Computed values

- Be2ZnTe3 [Cc, No. 9], (010) surface, 6.1 Å film: hybrid DFT (HSE06) mean distance to the closest neighbouring atom 2.415 angstrom, slab thickness between the outermost nuclei 4.282 angstrom, shortest interatomic distance 2.355 angstrom
- BeZn2SeTe2 [P3m1, No. 156], (11-20) surface, 8.2 Å film: hybrid DFT (HSE06) mean distance to the closest neighbouring atom 2.398 angstrom, slab thickness between the outermost nuclei 7.030 angstrom, shortest interatomic distance 2.136 angstrom
- Al [P4132], (001) surface, 6.9 Å film: DFT (r2SCAN) mean distance to the closest neighbouring atom 2.700 angstrom, slab thickness between the outermost nuclei 6.083 angstrom, shortest interatomic distance 2.617 angstrom
- La5FeAg2 [Pbam, No. 55], (010) surface, 6.1 Å film: DFT (PBEsol) mean distance to the closest neighbouring atom 2.790 angstrom, slab thickness between the outermost nuclei 4.344 angstrom, shortest interatomic distance 2.555 angstrom
- NaP, thin film exposing the (001) face, about 10 Å thick, with Cs for the outermost Na: DFT (PBEsol) mean distance to the closest neighbouring atom 2.607 angstrom, thickness between the outermost atoms 10.62 angstrom, distance from a substituent to the closest unsubstituted atom of the slab 3.271 angstrom
- MgCd2Zn2S5 [Cm, No. 8], (010) surface, 5.9 Å film: hybrid DFT (HSE06) mean distance to the closest neighbouring atom 2.348 angstrom, slab thickness between the outermost nuclei 4.343 angstrom, shortest interatomic distance 2.252 angstrom
- Ti4CuGa5 [P4/m, No. 83], (101) surface, 13.1 Å film: DFT (r2SCAN) mean distance to the closest neighbouring atom 2.660 angstrom, slab thickness between the outermost nuclei 12.32 angstrom, shortest interatomic distance 2.554 angstrom
- ScMnRuSi2 [I-4m2, No. 119], (100) surface, 5.8 Å film: DFT (r2SCAN) mean distance to the closest neighbouring atom 2.450 angstrom, slab thickness between the outermost nuclei 4.224 angstrom, shortest interatomic distance 2.299 angstrom
- Mn3Si [Pmmn, No. 59], (100) surface, 6.1 Å film: DFT (PBEsol) (remark: doubtful) mean distance to the closest neighbouring atom 2.385 angstrom, slab thickness between the outermost nuclei 4.420 angstrom, shortest interatomic distance 2.286 angstrom
- Pd6CuZn2 [Fmmm, No. 69], (100) surface, 4.0 Å film: DFT (r2SCAN) mean distance to the closest neighbouring atom 2.551 angstrom, slab thickness between the outermost nuclei 2.113 angstrom, shortest interatomic distance 2.549 angstrom
- MgZn2O3 [P-3m1, No. 164], (11-20) surface, 4.5 Å film: hybrid DFT (HSE06) mean distance to the closest neighbouring atom 2.045 angstrom, slab thickness between the outermost nuclei 2.917 angstrom, shortest interatomic distance 2.010 angstrom
- CoNi5 [P4/mmm, No. 123], (110) surface, 6.9 Å film: DFT (PBEsol) mean distance to the closest neighbouring atom 2.390 angstrom, slab thickness between the outermost nuclei 5.097 angstrom, shortest interatomic distance 2.364 angstrom
- Y3IrAu2In3 [P-62m], (10-10) surface, 13.2 Å film: DFT (r2SCAN) mean distance to the closest neighbouring atom 2.847 angstrom, slab thickness between the outermost nuclei 11.50 angstrom, shortest interatomic distance 2.732 angstrom
- CoI2O6 [P21], (100) surface, 10.8 Å film: hybrid DFT (HSE06) mean distance to the closest neighbouring atom 1.825 angstrom, slab thickness between the outermost nuclei 11.08 angstrom, shortest interatomic distance 1.763 angstrom
- HfPtSi2 [Pmn21, No. 31], (010) surface, 5.7 Å film: DFT (r2SCAN) mean distance to the closest neighbouring atom 2.458 angstrom, slab thickness between the outermost nuclei 5.267 angstrom, shortest interatomic distance 2.371 angstrom
- HfS2 [Fd-3m, No. 227], (001) surface, 5.1 Å film: hybrid DFT (HSE06) mean distance to the closest neighbouring atom 2.422 angstrom, slab thickness between the outermost nuclei 2.895 angstrom, shortest interatomic distance 2.416 angstrom
- Mg2Cd3Se3Te2 [R3m, No. 160], (11-20) surface, 4.4 Å film: hybrid DFT (HSE06) mean distance to the closest neighbouring atom 2.593 angstrom, slab thickness between the outermost nuclei 3.034 angstrom, shortest interatomic distance 2.494 angstrom
- TiMoGe4 [F222, No. 22], (110) surface, 8.5 Å film: DFT (r2SCAN) mean distance to the closest neighbouring atom 2.551 angstrom, slab thickness between the outermost nuclei 7.977 angstrom, shortest interatomic distance 2.513 angstrom
- TiFe2Rh, thin film exposing the (110) face, about 8 Å thick, with Co for the outermost Fe: DFT (PBEsol) mean distance to the closest neighbouring atom 2.459 angstrom, thickness between the outermost atoms 6.361 angstrom, distance from a substituent to the closest unsubstituted atom of the slab 2.355 angstrom
- ScHf4Zn5 [P4/mmm], (110) surface, 9.2 Å film: DFT (r2SCAN) mean distance to the closest neighbouring atom 2.796 angstrom, slab thickness between the outermost nuclei 7.299 angstrom, shortest interatomic distance 2.746 angstrom
- ZrTiSn, thin film exposing the (001) face, about 8 Å thick (on the ordered crystal's own axes), with Pb for the outermost Sn: DFT (PBEsol) mean distance to the closest neighbouring atom 2.797 angstrom, thickness between the outermost atoms 4.690 angstrom, distance from a substituent to the closest unsubstituted atom of the slab 2.797 angstrom
- HgZn4S3Se2 [Imm2, No. 44], (100) surface, 7.9 Å film: hybrid DFT (HSE06) mean distance to the closest neighbouring atom 2.356 angstrom, slab thickness between the outermost nuclei 6.484 angstrom, shortest interatomic distance 2.290 angstrom
- Ti2In2N [R-3m], (10-11) surface, 5.4 Å film: DFT (r2SCAN) mean distance to the closest neighbouring atom 2.350 angstrom, slab thickness between the outermost nuclei 4.166 angstrom, shortest interatomic distance 1.982 angstrom
- Ba2CdZnO2S2 [P3m1, No. 156], (11-20) surface, 4.1 Å film: hybrid DFT (HSE06) mean distance to the closest neighbouring atom 2.156 angstrom, slab thickness between the outermost nuclei 2.246 angstrom, shortest interatomic distance 1.834 angstrom